Simulation summary

hybrid DFT (HSE06) run on ZnTe (space group F-43m) finished: theoretical E_gap = 2.3 eV; vs measured: band gap = 2.28 eV (298 K)
WC run on LuYTi2O6 (space group P4/mmm, no. 123) finished: theoretical E_gap = 0.0 eV
MACE-MPA-0 (machine-learned potential) run on Sr2ZrSnO6 (space group P4/mmm, no. 123), at a pressure of 4 GPa finished: volume per atom = 14 Å3/atom
DFT (LDA) run on ScSbSTe2 (space group R3m, no. 160) finished: formation energy = -0.9 eV per atom
DFT (r2SCAN) run on VSe2, sheet (remark: doubtful) finished: magnetic moment = 0.4 μ_B/atom
DFT (r2SCAN) run on ordered Ge0.2Sn0.8 (space group R-3m, no. 166), ε = +2.4% along [010], all other strain components zero finished: DOS near EF (about ±0.2 eV) = 0.054 states/eV per atom
DFT (r2SCAN) run on InBiGaAlSb4 (space group Aem2, no. 39), biaxially strained by -3% in the (100) plane finished: DOS near EF (about ±0.4 eV) = 0.217 states/eV per atom, energy difference ΔE with respect to the unstrained lattice = 11.37 meV per atom, mean in-plane stress (negative in compression) = -1.602 GPa
DFT-PBE run on Nb5C2N3 (space group R-3m, no. 166), biaxially strained by +3% in the (10-10) plane finished: volume per atom = 11 Å3/atom